First-principles data

crystal, system, functional, remark, result
amorphous InGaZnO4, "O atom (bonded to 1 Ga and 3 Zn; 3.73 Å from the defect) at interstitial H (charge +1; as a hydroxyl; nearest metals Zn at 2.3 Å, Zn at 2.4 Å, Zn at 2.5 Å, In at 2.5 Å and In at 2.7 Å)", HSE06 on r2SCAN geometries, such values missed their lab check; a learned potential made the glass, ¹⁷O quadrupolar coupling constant C_Q -2.12 MHz
amorphous In-Ga oxide (In:Ga = 3:1), "O atom (bonded to 2 In and 1 Ga; 2.89 Å from the defect) at an O vacancy (charge 0; the missing O was bonded to 1 In and 2 Ga; nearest metals Ga at 1.5 Å, In at 1.9 Å, Ga at 2.4 Å, Ga at 2.7 Å and Ga at 3.5 Å)", HSE06 on r2SCAN geometries, such values missed their lab check; a learned potential made the glass, ¹⁷O quadrupolar coupling constant C_Q 3.92 MHz
amorphous In-Zn oxide (In:Zn = 1:3), "O atom (bonded to 2 In and 2 Zn; 2.85 Å from the defect) at interstitial H (charge -1; as H on metal; nearest metals Zn at 1.6 Å, Zn at 1.9 Å, In at 2.9 Å, Zn at 3.0 Å and Zn at 3.0 Å)", LAK on r2SCAN geometries, "such values missed their lab check; a learned potential made the glass; usually not the lowest form at this charge; the sign means little, as η is near 1", ¹⁷O quadrupolar coupling constant C_Q -1.77 MHz
amorphous Ga2O3, "O atom (bonded to 3 Ga; 2.61 Å from the defect) at an O vacancy holding two H (charge +2; as one H on metal and a hydroxyl; the missing O was bonded to 3 Ga; nearest metals Ga at 1.8 Å, Ga at 1.8 Å, Ga at 2.6 Å, Ga at 3.1 Å and Ga at 3.5 Å)", r²SCAN, such values missed their lab check; a learned potential made the glass, ¹⁷O quadrupolar coupling constant C_Q 6.67 MHz; η (EFG) 0.24
amorphous In-Ga-Zn-O (In:Ga:Zn = 2:2:1), "O atom (bonded to 2 In, 1 Ga and 1 Zn at 1.83 to 2.39 Å), melt-quench model no. 4, without defects", r2SCAN with semicore states, such values missed their lab check; a learned potential made the glass, ¹⁷O quadrupolar coupling constant C_Q 4.50 MHz
amorphous In-Ga-Zn-O (In:Ga:Zn = 1:1:2), "O atom (bonded to 1 In, 1 Ga and 1 Zn at 1.89 to 2.03 Å), melt-quench model no. 4, without defects", LAK on r2SCAN geometries, such values missed their lab check; a learned potential made the glass, ¹⁷O quadrupolar coupling constant C_Q 3.88 MHz
amorphous In-Ga-Zn-O (In:Ga:Zn = 2:1:1), "O atom (bonded to 1 In and 2 Ga; 1.68 Å from the defect) at an O vacancy holding two H (charge +2; as one H on metal and a hydroxyl; the missing O was bonded to 1 In, 1 Ga and 2 Zn; nearest metals In at 1.8 Å, Zn at 2.0 Å, Zn at 2.2 Å, Ga at 2.4 Å and Zn at 3.6 Å)", HSE06 on r2SCAN geometries, such values missed their lab check; a learned potential made the glass, ¹⁷O quadrupolar coupling constant C_Q -3.77 MHz
amorphous In-Ga-Zn oxide (In:Ga:Zn = 5:1:3), "O atom (bonded to 1 In and 3 Zn; 3.10 Å from the defect) at an O vacancy holding two H (charge +2; as one H on metal and a hydroxyl; the missing O was bonded to 3 In and 1 Ga; nearest metals Ga at 1.8 Å, In at 2.3 Å, In at 2.3 Å, In at 2.3 Å and In at 3.5 Å)", LAK on r2SCAN geometries, such values missed their lab check; a learned potential made the glass, ¹⁷O quadrupolar coupling constant C_Q 2.95 MHz
amorphous In-Ga-Zn oxide (In:Ga:Zn = 1:1:4), "O atom (neighbours Ga at 1.87 Å (which has 4 O), Zn at 1.95 Å (4 O), Zn at 2.03 Å (5 O), Zn at 2.20 Å (5 O); 3.74 Å from the defect) at an O vacancy (charge +2; the missing O was bonded to 1 In, 1 Ga and 1 Zn; nearest metals Ga at 1.9 Å, In at 2.1 Å, Zn at 2.3 Å, Zn at 3.2 Å and Zn at 3.3 Å)", LAK on r2SCAN geometries, such values missed their lab check; a learned potential made the glass; includes a lasting rearrangement of the glass, ¹⁷O quadrupolar coupling constant C_Q 0.94 MHz; η (EFG) 0.64
amorphous In-Ga-Zn-O (In:Ga:Zn = 4:2:3), "O atom (bonded to 2 In and 1 Zn at 1.89 to 2.05 Å) (the lower in coupling of 2 such), melt-quench model no. 3, without defects", r²SCAN, such values missed their lab check; a learned potential made the glass, ¹⁷O quadrupolar coupling constant C_Q -5.30 MHz; η (EFG) 0.84
amorphous In-Ga-Zn-O (In:Ga:Zn = 1:2:1), "O atom (bonded to 3 In and 1 Ga at 1.89 to 2.37 Å), melt-quench model no. 1, without defects", r2SCAN with semicore states, such values missed their lab check; a learned potential made the glass, ¹⁷O quadrupolar coupling constant C_Q 4.71 MHz
amorphous In-Ga-Zn-O (In:Ga:Zn = 3:1:1), "O atom (bonded to 2 In, 1 Ga and 1 Zn at 1.86 to 2.24 Å), melt-quench model no. 2, without defects", r²SCAN, such values missed their lab check; a learned potential made the glass, ¹⁷O quadrupolar coupling constant C_Q -2.24 MHz; η (EFG) 0.71
amorphous In-Ga-Zn-O (In:Ga:Zn = 2:3:1), "O atom (bonded to 2 In, 1 Ga and 1 Zn at 1.95 to 2.26 Å), melt-quench model no. 2, without defects", HSE06 on r2SCAN geometries, such values missed their lab check; a learned potential made the glass, ¹⁷O quadrupolar coupling constant C_Q 2.71 MHz
amorphous In-Ga-Zn oxide (In:Ga:Zn = 3:1:2), "O atom (bonded to 1 In, 1 Ga and 1 Zn; 3.82 Å from the defect) at an O vacancy (charge +2; the missing O was bonded to 3 In and 1 Ga; nearest metals Ga at 2.2 Å, In at 2.3 Å, In at 2.4 Å, In at 2.5 Å and Zn at 3.2 Å)", r²SCAN, such values missed their lab check; a learned potential made the glass, ¹⁷O quadrupolar coupling constant C_Q 4.03 MHz; η (EFG) 0.67